| Compound | Space group | System | Method | Remark | Result |
|---|---|---|---|---|---|
| bare TiN(100) slab | - | reaction BuSH → SBu* + H* (by S-H scission, with the H going to the surface's N; BuSH = butanethiol), supercell area of 1.16 nm² | optB88-vdW//r2SCAN+rVV10 | r2SCAN+rVV10 missed its lab check on barriers | reaction barrier from the adsorbed state 0.36 eV; TS energy relative to separated reactants -0.71 eV |
| MFM capacitor at V = 0 (film: Pca21 Hf₀.₅Zr₀.₅O₂ (111), both electrodes: Ru (0001)) | - | 6 cation planes thick, ordered alloy, hcp Ru strained to fit the film, abrupt single-domain model, polarization counted from cubic fluorite, with 1/2 O removed and 1/2 F added for each outermost cation at its top interface, polarized toward the top interface | r2SCAN+rVV10 | not checked against measurements | polarisation perpendicular to the film for its central atomic structure at E = 0, relative to Fm-3m fluorite 33.3 μC cm⁻²; electric displacement field at the center of the film 33.6 μC cm⁻²; out-of-plane strain εzz in the middle of the film (vs. bulk at the same in-plane lattice constants) 0.0 %; bulk-averaged out-of-plane polar cation–anion offset Δz_bulk 0.17 Å |
| a-InZnO (In:Zn = 1:1) | - | O atom (bonded to 4 Zn; 2.98 Å from the defect) at an O vacancy (charge +2; the missing O was bonded to 2 In and 2 Zn; nearest metals Zn at 2.3 Å, In at 2.5 Å, In at 2.7 Å, Zn at 3.1 Å and Zn at 3.2 Å) | DFT (r2SCAN) | such values missed their lab check; a learned potential made the glass | ¹⁷O quadrupolar coupling constant C_Q -1.92 MHz; asymmetry ηQ of the quadrupole coupling tensor 0.74 |
| 4H-silicon carbide | P6₃mc, no. 186 | Ruᵢ center, lowest-energy configuration for each charge state | DD-r2SCAN | not checked against measurements | double donor level (+2/+1) above Ev 2.20 eV; dε(+2/+1)/dP, referenced to the VBM 13 meV/GPa; pressure dependence of the (+2/+1) level depth below EC, d(EC − ET)/dP -10 meV/GPa |